First-principles data

r2SCAN+rVV10 run on NbVO4F2 (space group P1, No. 1) finished: density = 4.04 g/cm³, energy above competing phases = 14 meV/atom
HSE run on Ba6Si2OS (space group R-3, No. 148) finished: calculated band gap = 1.05 eV